First-principles data

When the Ge-C pair (GeSi–CSi) in quartz (O2Si) (space group P3221) (charge +1, spin 1/2, about C1 symmetry, nucleus: C with 3 O at 1.27 to 1.28 Å, part of the defect, 2.48 Å from the atom with the most spin) is calculated with r2SCAN on HSE06 geometries (remark: in a test radical the isotropic part was over 25% off the all-electron value), the ¹³C Fermi contact term a is 0.02 MHz and the ¹³C anisotropic hyperfine parameter b (A∥ = a + 2b) is 1.02 MHz. When the reaction cyclo[CH2CH2CHCHCH]* → CpH* + H* on Si-terminated C54-TiSi2(111) is calculated with r2SCAN+rVV10//rev-vdW-DF2 (remark: the same calculation in rev-vdW-DF2 missed its lab check), the activation barrier relative to the adsorbed reactant is 0.81 eV. When one Re atom on free-standing graphene with a four-atom vacancy (one C plus its three nearest neighbours removed) whose 6 rim atoms each carry one H is calculated with rev-vdW-DF2 on r2SCAN+rVV10 geometries (remark: not checked against measurements; a trap on the path costs more to leave; assumes that the spin changes freely; leaving the opening costs more), the penetration barrier through the sheet from the landing site is 0.36 eV. We ran transition-state theory on r2SCAN+rVV10 on MoCl5 adsorbed on a full inhibitor layer of bis(dimethylamino)dimethylsilane (bound by SiMe2(NMe2)2 + H* → SiC4H12N* + C2H7N; 1.8 per nm²), less one molecule per cell, on non-crystalline Al2O3 with 7.2 surface OH groups per square nanometer (1.11 nm² cell) (remark: not checked against measurements; one patch of a glass that a learned potential made; the slab has a lower form; with estimated vibrations) and found that its activation energy of non-dissociative desorption at 400 °C (Arrhenius) is 1.72 eV, its log₁₀ of the Arrhenius prefactor for desorption of the intact molecule, in s⁻¹, at 400 °C is 17.9, its log10 k_des (k_des in s⁻¹) for desorption of the intact molecule at 250 °C is 1.4, its log10 k_des (k_des in s⁻¹) for desorption of the intact molecule at 400 °C is 5.1 and its log10 k_des (k_des in s⁻¹) for desorption of the intact molecule at 550 °C is 7.4.